Computed values

rhombohedral Bi2Te3 (space group R-3m), at 4.5 GPa | r2SCAN+rVV10 | theoretical minimum direct band gap 0.434 eV [experimental value: Bi2Te3 (R-3m) at ambient pressure: smallest direct gap = 0.18 eV]